DFT results

Task: estimate the PBEsol result for NdTeCl in P4/nmm.
Answer: lattice parameter along the a axis 4.408 Å, c-axis lattice parameter 8.047 Å, calculated density 6.526 g/cm³, mean nearest-neighbor separation 3.012 Å and average distance d_avg from Nd to the 9 nearest atoms 3.110 Å

Q: What does HSE06 give for a bromine-on-sulfur substitution (site 2 of 3) in wurtzite-stannite Cu₂ZnGeS₄ in Pmn2₁ (1 of 16 replaced)?
A: The lattice parameter along the a axis is 7.469 Å, the b lattice parameter is 6.571 Å, the c-axis lattice parameter is 6.322 Å, the average distance from the dopant site to its 4 nearest neighbors is 2.598 Å and the ΔV/V (per-atom volumes) is 2.425 %.

Q: What does r2SCAN+D3(BJ) give for a bismuth-on-selenium substitution (site 2 of 4) in SiSe₂ in P2₁/c (1 of 16 replaced)?
A: The lattice parameter along the a axis is 6.482 Å, the c-axis lattice parameter is 6.189 Å, the average distance from the dopant site to its 2 nearest neighbors is 2.664 Å and the ΔV/V (per-atom volumes) is 2.704 %.

Task: estimate the r2SCAN result for a cadmium-on-silver substitution in Ta₈Ag in I4/mmm (1 of 5 replaced).
Answer: lattice parameter along the a axis 9.708 Å, c-axis lattice parameter 3.439 Å, average distance from the dopant site to its 14 nearest neighbors 3.076 Å and ΔV/V (per-atom volumes) 0.342 %